Crystal  Symmetry  System  Theory  Remark  ²⁹Si Fermi contact term [MHz]  ²⁹Si anisotropic hyperfine parameter b (with A∥ = a + 2b) [MHz]
diamond cubic Si  Fd-3m  Ge on Si's site next to interstitial Cr, charge +1, spin 5/2, about C2v symmetry, nucleus: Si with 4 Si at 2.33 to 2.35 Å, 4.8 Å from the atom with the most spin, mean of 2 alike  PBEsol on HSE06 geometries  the isotropic part lacks core polarization  -3.28  -0.43